DFT results

densified amorphous SiO2, reaction Si-O + H2O → Si-OH + H-O of one molecule with one Si-O bond, at one 1.65 Å bond picked for a low transition state, with the attacked Si bonded to 4 O, and the leaving O to 2 Si at an angle of 123° to the bond; r²SCAN+rVV10 (remark: this method missed its lab check on reaction energies; the glass is a bond-switching model); ΔG$_r$ (T = 25 °C, p$_i$ = 1 bar for every gas): -0.35 eV; ΔG$_r$ (T = 400 °C, p$_i$ = 1 bar for every gas): 0.25 eV; ΔG$_r$ (T = 900 °C, p$_i$ = 1 bar for every gas): 1.01 eV
hydrogen-free a-SiOC containing 9 at.% carbon (Si$_{42}$C$_{10}$O$_{64}$ cell), reaction Si-C + H2 → Si-H + H-C of one molecule with one Si-C bond, at one 1.98 Å bond picked for a low transition state and for a low product, with the attacked Si bonded to 3 O and 1 C, and the leaving C to 4 Si at angles of 108°, 108° and 120° to the bond; r²SCAN+rVV10 (remark: this method missed its lab check on reaction energies; the glass is a bond-switching model); ΔG$_r$ (T = 25 °C, p$_i$ = 1 bar for every gas): -0.70 eV; ΔG$_r$ (T = 400 °C, p$_i$ = 1 bar for every gas): -0.18 eV; ΔG$_r$ (T = 900 °C, p$_i$ = 1 bar for every gas): 0.53 eV
amorphous hydrogenated silicon carbide (a-SiC:H) containing 42 at.% hydrogen (Si$_{40}$C$_{44}$H$_{60}$ model), reaction Si-CH3 + H2O → Si-OH + CH4 of one molecule with one Si-CH3 bond, at a representative 1.88 Å Si–C bond, with the attacked Si coordinated by 4 C, and the leaving C by 3 H and 1 Si at 106°, 108° and 120° to that bond; r²SCAN+rVV10 (remark: this method missed its lab check on reaction energies; the glass is a bond-switching model); free energy change of the reaction at 25 °C with the by-product evolved as gas and every gaseous species at 1 bar: -1.24 eV; free energy change of the reaction at 400 °C with the by-product evolved as gas and every gaseous species at 1 bar: -1.22 eV; free energy change of the reaction at 900 °C with the by-product evolved as gas and every gaseous species at 1 bar: -1.18 eV
hydrogenated amorphous silicon carbonitride (SiCN:H) with 39% H (modelled as Si36N22C28H54), reaction Si-C + H2 → Si-H + H-C of one molecule with one Si-C bond, at one 1.89 Å bond picked as typical, with the attacked Si bonded to 1 N and 3 C, and the leaving C to 4 Si at angles of 89°, 104° and 132° to the bond; r²SCAN+rVV10 (remark: this method missed its lab check on reaction energies; the glass is a bond-switching model); ΔG$_r$ (T = 25 °C, p$_i$ = 1 bar for every gas): 2.38 eV; ΔG$_r$ (T = 400 °C, p$_i$ = 1 bar for every gas): 2.89 eV; ΔG$_r$ (T = 900 °C, p$_i$ = 1 bar for every gas): 3.58 eV